Computed values

Calculations on an O atom (bonded to 4 In at 2.13 to 2.35 Å) in amorphous In-Ga-Zn oxide (In:Ga:Zn = 3:1:1) (defect-free, quenched sample 1) with HSE06 on r²SCAN geometries (remark: such values missed their lab check; a learned potential made the glass) yield a quadrupole coupling C_Q of ¹⁷O of 3.66 MHz. With DFT-r2SCAN, we obtain for an O atom (bonded to 2 Ga and 1 Zn; 3.11 Å from the defect) at an O vacancy holding two H (charge +2; as one H on metal and a hydroxyl; the missing O was bonded to 1 Ga and 3 Zn; nearest metals Zn at 1.8 Å, Zn at 1.9 Å, Zn at 2.1 Å, Ga at 2.4 Å and In at 3.4 Å) in amorphous oxide with a metal composition of In:Ga:Zn = 1:2:1 (remark: such values missed their lab check; a learned potential made the glass) a quadrupole coupling C_Q of ¹⁷O of -5.31 MHz and a field-gradient asymmetry η of 0.78. Calculations on an O atom (bonded to 1 In, 1 Ga and 1 Zn; 3.63 Å from the defect) at an O vacancy (charge +2; the missing O was bonded to 1 Ga and 3 Zn; nearest metals Zn at 1.8 Å, Ga at 2.0 Å, Zn at 2.8 Å, Zn at 2.8 Å and In at 3.5 Å) in low-density a-InGaZnO4 (ρ = 5.24 g/cm³) with HSE06 on r²SCAN geometries (remark: such values missed their lab check; a learned potential made the glass; includes a lasting rearrangement of the glass) yield a quadrupole coupling C_Q of ¹⁷O of 5.18 MHz. Calculations on an O atom (bonded to 4 In at 2.07 to 2.33 Å) in amorphous In2O3 (a-In2O3) (no defects, quench #1) with r²SCAN with semicore states (remark: such values missed their lab check; a learned potential made the glass) yield a quadrupole coupling C_Q of ¹⁷O of -2.03 MHz.